Simulation summary

## LiNbO3-type LiO₃Re
PBE results
magnetic moment: 0.00 μB/atom

## monoclinic Ba₅F₃₂Pb₁₁ (space group Pm, no. 6)
PBE0 results
volume: 17.1 Å³/atom

## tetragonal AuGe₃Sr (space group I4mm, no. 107)
r2SCAN results
density: 7.69 g/cm³
cohesive energy: 3.78 eV/atom
states at Fermi level: 0.25 per eV per atom

## monoclinic BaO₆TcTe (space group P2/c, no. 13)
r2SCAN results
density: 5.41 g/cm³
energy above competing phases: 82 meV/atom
cohesive energy: 4.88 eV/atom

## Pd3Pb2S2 (space group C2/c)
r2SCAN results
density: 9.08 g/cm³
cohesive energy: 3.89 eV/atom
states at Fermi level: 0.313 per eV per atom
experiment: Pd3Pb2S2 (laflammeite, monoclinic): density = 9.41 g/cm³ (natural mineral, calculated from X-ray cell)

## cubic GdPd₆Pt (space group Fm3̄m, no. 225)
r2SCAN results
remark: the magnetic order is undecided
largest atomic moment: 6.99 μB
magnetisation: 0.62 T
size of the spin polarisation at Fermi level: 9 %
lead of parallel spins over the best other order: 1 meV per magnetic atom

## monoclinic AsLiO₃ (space group C2/c, no. 15)
HSE06 results
magnetic moment: 0.00 μB/atom

## tetragonal GaNi₆Se₂ (space group I4mm, no. 107)
r2SCAN results
density: 8.18 g/cm³
energy above competing phases: 51 meV/atom
cohesive energy: 4.25 eV/atom
states at Fermi level: 0.53 per eV per atom

## hexagonal FeO₃Ra (space group P6₃mc, no. 186)
r²SCAN+U results
volume: 13.8 Å³/atom

## hexagonal CeNi₅ (space group P6/mmm, no. 191)
PBE results
magnetic moment: 0.15 μB/atom

## Rb2CaVF6 (space group Fm-3m)
r²SCAN+U results
remark: the magnetic order is undecided
largest atomic moment: 2.27 μB
magnetisation: 0.22 T
lead of parallel spins over the best other order: 0.0 meV per magnetic atom

## rhombohedral LuTe₂Tl (space group R3̄m, no. 166)
r²SCAN+rVV10 results
formation energy: -1.16 eV/atom

## hexagonal GaNi₆P₂ (space group P6̄2m, no. 189)
r2SCAN results
magnetic moment: 0.00 μB/atom

## cubic Cr₂MgTe₄ (space group Fd3̄m, no. 227)
PBE results
volume: 28.2 Å³/atom

## monoclinic BeF₆Pd (space group C2, no. 5)
r2SCAN results
calculated least direct gap: 1.76 eV

## tetragonal Co₄Mn₄N (space group I4/mmm, no. 139)
r2SCAN results
volume: 11.2 Å³/atom